Computed values

* Zr6CoAs2 (P31m): PBEsol+DMFT largest lasting moment of a d shell in the paramagnet 0.112 μB, largest instantaneous moment of a d shell 1.456 μB
* Sc5Al3 (C2/m), Ge-for-Al substitution (next to 12 Sc), sublattice concentration 1/12: PET-OMat-S (machine-learned potential) substitution energy -0.56 eV